{"formula": "V7W6", "sg": "R-3m, No. 166", "case": "(10-11)-oriented surface, 8.4 Å film", "xc": "PET-OMat-S (machine-learned potential)", "surface formation energy [J m-2]": 2.8}
{"formula": "ScMn6GaGe5", "sg": "P-6m2, No. 187", "xc": "HSE06 hybrid DFT", "D(E) averaged from about 0.4 eV below to about 0.4 eV above E_F [states/eV per atom]": 0.363, "spin polarization near E_F [%]": -36.98, "maximum local spin moment [Bohr magnetons]": 3.691}